Calculations on Mn2Pd9Te [P4/mmm] with r²SCAN yield a volume of 15.5 Å^3/atom.